PBEsol on HSE06 geometries gives the point defect C_{O} in ZnO (charge -1, spin 1/2, about C1 symmetry, nucleus: Zn with 1 C at 1.97 Å and 3 O at 2.00 to 2.04 Å, 1.97 Å from the atom with the most spin) (remark: the isotropic part lacks core polarization) a ⁶⁷Zn Fermi contact parameter a of 41.6 MHz and a ⁶⁷Zn anisotropic hyperfine constant b (A∥ = a + 2b) of 6.23 MHz.